First-principles data

N36 Sb3 Tl1 [P1]
functional: r²SCAN+rVV10
average volume per atom: 14 Å³/atom